r²SCAN gives TiHfCa2O6 (space group P2_1/c) an electron-polaron mass m_pol of 2.5 mₑ and a polaron effective mass mp* (holes) of 5.4 mₑ. r²SCAN predicts that Y2Cr2Ni15 (space group R-3m) has an Y local moment of -0.07 μ_B. r²SCAN predicts that Al2PtCe (space group Cmcm) has an electric field gradient Vzz at Pt of 9.08 ×10²¹ V/m² and an EFG asymmetry (Pt) of 0.65. r²SCAN predicts that Ni3Pt4Ga2 (space group C2/m) has a Curie point of 111 K. HSE06 + spin-orbit coupling predicts that free holes in InBaGeF (space group P4/nmm) has a thermoelectric power at 600 K and a carrier density of 1e+20 cm⁻³ of 9 uV/K. r²SCAN predicts that Al3GaCo4 (space group Pmmm) has a real part of the relative permittivity at 633 nm of 2.0. r2SCAN + spin-orbit coupling predicts that Au4Ag4Mn (space group I4/mmm) has a MAE per unit volume of 0.27 MJ/m³ and a magneto-crystalline anisotropy energy E_MCA of 0.27 meV per magnetic atom. r2SCAN+rVV10 shifted to the HSE06 gap gives C8H12Cl4FeN6 (space group P-1) an index of refraction at 589 nm of 1.34. r2SCAN with HSE06 band edges predicts that Mg on In's site in BaIn2O4 (space group P21/c) (site 4e at 0.08 0.24 0.19, in the growth that favours it most) (remark: further charges may be stable) has a defect formation energy at mid-gap of 0.93 eV. r2SCAN + spin-orbit coupling predicts that holes in AlTe (space group P63/mmc) (remark: The undoped crystal's own electrons and holes change the coefficient by 10 μV/K or more up to 10¹⁸ per cm³ at 900 K, and the second set's often at heavier doping and lower temperature too. Those values hang on the gap, and on giving electrons and holes the same relaxation time. r2SCAN usually makes a gap too narrow. HSE06 gives these bands a gap of 1.38 eV) has a thermoelectric power at 900 K and a carrier density of 1e+21 cm⁻³ of 50 uV/K. r2SCAN+rVV10 gives IrCoCa2 (space group R3m) a magnitude of e²qQ/h at the Ir site of 117 MHz and a max. NQR freq. (Ir) of 58.7 MHz. r2SCAN with HSE06 band edges predicts that W on Ta's site in wolframite-type GaTaO4 (space group P2/c) has a (2−/3−) defect level above the top of the valence band of 5.02 eV and a (2−/3−) defect level below the bottom of the conduction band of 0.12 eV. r²SCAN predicts that IrRuV6 (space group Amm2) has a magnitude of e²qQ/h at the Ir site of 117 MHz and a max. NQR freq. (Ir) of 60.8 MHz. r2SCAN shifted to the HSE06 gap predicts that HgSbF6 (space group P42/mcm) has an index of refraction at 589 nm of 0.70. r2SCAN + spin-orbit coupling predicts that YCoIr (space group Imma) has a local orbital moment on Y for spin quantisation along the a axis of -0.010 μ_B, a local orbital moment on Co for spin quantisation along the a axis of 0.119 μ_B, a local orbital moment on Ir for spin quantisation along the a axis of 0.059 μ_B, a μ_orb of Y (spins ∥ c) of -0.025 μ_B and a μ_orb of Ir (spins ∥ c) of 0.047 μ_B. r2SCAN+rVV10 predicts that köttigite (Zn3(AsO4)2·8H2O) (at 300 K) has a median mean free path of heat-carrying phonons of 23 nm. r²SCAN gives PtIrCaGe2 (space group P4/nmm) a magnitude of e²qQ/h at the Ir site of 239 MHz, a max. NQR freq. (Ir) of 119 MHz, an electric field gradient Vzz at Pt of -11.4 ×10²¹ V/m² and an EFG asymmetry (Pt) of 0.00. r2SCAN+U predicts that BiMn2O2(PO4) (space group Pnma) (at 300 K) has a κ_lat of 2.0 W/m·K, an isotopically pure κph of 2.0 W/m·K, a κph with boundary scattering for 100 nm grains of 1.7 W/m·K, a lattice thermal diffusivity of 0.86 mm²/s and a heat-capacity-weighted anharmonic phonon linewidth as a percentage of frequency of 3.5. r2SCAN+rVV10 predicts that Sn (100) on top of rock salt-structured HfC (110) has a work of interfacial separation per unit area of 2.44 J m⁻², a Wad (capped at 2γ_metal) of 1.19 J m⁻² and a wetting angle θ of 0 degrees. r2SCAN+rVV10 predicts that OsBr6F2 (space group P21/c) has an electric field gradient Vzz at Os of 7.16 ×10²¹ V/m², an EFG asymmetry (Os) of 0.73, a magnitude of e²qQ/h at the Os site of 149 MHz and a max. NQR freq. (Os) of 80.8 MHz. r²SCAN predicts that orthorhombic bismuth tantalate has an electron-polaron mass m_pol of 2.0 mₑ and a polaron effective mass mp* (holes) of 10 mₑ. r²SCAN gives a-Ba0.6Al0.4O1.2/InGaAs2 (remark: a learned potential made the glass; this method failed its lab check) a dielectric film density of 4.589 g cm⁻³ and an insulator's high-frequency relative permittivity ε∞ of 3.132. r2SCAN+rVV10 gives BiAuCa2 (space group P4/mmm) an electric field gradient Vzz at Au of -12.3 ×10²¹ V/m² and an EFG asymmetry (Au) of 0.00. r2SCAN+rVV10 gives SnMgK2Te4 (space group I-42m) a one-dimensional rms displacement of K atoms at 298 K of 0.158 angstrom, a one-dimensional rms displacement of Mg atoms at 298 K of 0.141 angstrom, a one-dimensional rms displacement of Sn atoms at 298 K of 0.119 angstrom and a one-dimensional rms displacement of Te atoms at 298 K of 0.127 angstrom.